DFT results

We ran RPBE//rev-vdW-DF2 on the bond-breaking step that turns adsorbed CH<sub>2</sub>OH into adsorbed HCHO plus hydrogen adatom on Al/Rh-terminated RhAl(110) and found that its transition-state energy relative to the adsorbed reactant is 0.55 eV.

When H on Se's site in zinc-blende ZnSe [F-43m] is calculated with r2SCAN with HSE06 band edges (remark: this method missed its lab check), the highest stable defect charge state is 1 e and the minimum stable charge q<sub>min</sub> is -1 e.

When gaseous Ge(OH)(dmap) (name: (1-dimethylamino-2-propoxo)(hydroxo)germanium) is calculated with ωB97M-V//ωB97X-D3(BJ), the O 2p AO contribution to the ionized MO (vertical ionization) is 29 %, the Ge 4p AO contribution to the ionized MO (vertical ionization) is 29 %, the Ge 4s AO contribution to the ionized MO (vertical ionization) is 27 %, the C 2p AO contribution to the ionized MO (vertical ionization) is 5 %, the N 2p AO contribution to the ionized MO (vertical ionization) is 4 % and the r<sub>rms</sub> of the orbital vacated on vertical ionisation is 1.9 Å.

We ran harmonic transition-state theory on r2SCAN+rVV10//rev-vdW-DF2 on the reaction CHCHCHCHCH* + O* → CHCHCHCHC* + OH* on Co(0001) (remark: the same calculation in rev-vdW-DF2 missed its lab check on barriers) and found that its log10(k<sub>f</sub>/s⁻¹) at 200 °C, per site at unit coverages is 1.2, its log10(k<sub>f</sub>/s⁻¹) at 300 °C, per site at unit coverages is 3.3, its log10(k<sub>f</sub>/s⁻¹) at 400 °C, per site at unit coverages is 4.8 and its log10 of the reverse rate constant in s⁻¹ at 300 °C, per site at unit coverages is 5.3.

We ran RPBE on rescaled r2SCAN geometries on a free-standing 1.16 nm thick (100) film of Ir (iridium) [Fm-3m, #225] (thickness: 6 atomic layers, top-side adsorbate: ordered F at 6.7 atoms/nm², temperature: 300 K, transport direction: [001]) (remark: not checked against measurements) and found that its ballistic-limit G/W is 18.9 G₀/nm, its specific ballistic conductance G<sub>b</sub>/A is 1.25 ×10¹⁵ S/m², its conductance per unit cross section relative to bulk in the ballistic limit is 0.623, its (σ/τ)/(σ/τ)_bulk at equal constant τ is 0.399 and its ballistic conductance normalized to the clean-film value in the same crystallographic direction is 0.732.

We ran rev-vdW-DF2 on interstitial silicon within the layer of free-standing single-layer 2H-WSe<sub>2</sub> (remark: the same atoms are lower as another defect; such values missed their lab check) and found that its ε(+1/0) − E<sub>v</sub> is -0.16 eV, its E<sub>c</sub> − ε(+1/0) is 1.76 eV, its absolute (+1/0) transition level (vacuum level = 0) is -5.48 eV, its ε(0/-1) − E<sub>v</sub> is 1.98 eV, its E<sub>c</sub> − ε(0/-1) is -0.38 eV and its absolute (0/-1) transition level (vacuum level = 0) is -3.33 eV.

We ran hybrid DFT (HSE06) on a dangling bond on twofold Si-coordinated N with H added near the Si<sub>3</sub>N<sub>4</sub>/Si(001) interface (0.4 Å into the a-Si<sub>3</sub>N<sub>4</sub> from interface 1) (remark: one site in one model) and found that its total spin moment in charge state 0 is 0.00 μ_B.

We ran rev-vdW-DF2 on the reaction CH2OH* → HCHO* + H* on Hf/N-terminated HfN(100) (remark: this method missed its lab check; the program warned about an electronic state) and found that its transition-state energy relative to the adsorbed reactant is 0.62 eV.

When a free-standing 0.77 nm diameter [001] nanowire of WSi<sub>2</sub> (tungsten disilicide) [I4/mmm, #139] (27 atoms per unit cell, composition W<sub>9</sub>Si<sub>18</sub>, T = 300 K, transport along the wire axis) is calculated with PBEsol on rescaled r2SCAN geometries (remark: not checked against measurements; the k-mesh may miscount a channel; run without spin, though it may be magnetic), the conductance in the ballistic limit is 8.40 G₀, the specific ballistic conductance G<sub>b</sub>/A is 1.40 ×10¹⁵ S/m², the conductance per unit cross section relative to bulk in the ballistic limit is 9.31 and the (σ/τ)/(σ/τ)_bulk at equal constant τ is 5.92.

When O-site vacancy in an amorphous InGaZnO<sub>4</sub> model cooled at 270 K/ps (electron chemical potential at the CBM, ½O<sub>2</sub> as the reservoir) is calculated with hybrid DFT (HSE06) (remark: a learned potential made the glass; not checked against measurements), the inter-sample standard deviation of the defect formation energy at its most stable site, charge +2 is 0.26 eV and the inter-sample standard deviation of the defect formation energy at its most stable site, charge 0 is 0.23 eV.

We ran HSE06 (relaxed in HSE06) on a-In-Ga-Zn-O (In:Ga:Zn = 2:1:3) containing an H_i defect (model 4 (162 atoms/cell)) (remark: a learned potential made the glass; the activation energy is too high, to judge by measurements) and found that its migration energy for long-range transport measured from the global-minimum site, charge state +1 is 1.31 eV.

We ran r2SCAN-D4//ωB97X-D3(BJ) on the gas-phase ion-pair formation e⁻ + TaEtCl → TaCl⁻ + C2H5⁺ + e⁻ (remark: not checked against measurements; a ground state's spin is unsure) and found that its thermodynamic threshold (T = 0 K) is 10.36 eV.